Calculated properties

* Cu2BC2 [I4/mmm]: DFT (PBEsol) energy of formation 0.98 eV per atom